Computed values

InZr4N2 [Cmcm], Zn replacing In, 1 of 4 replaced
functional: r²SCAN
unit cell dimension a: 3.407 Å
cell parameter along the b axis: 11.37 Å
lattice parameter c: 11.80 Å
average distance from the impurity site to the 6 nearest atoms: 2.795 Å
volume change per atom: -1.423 %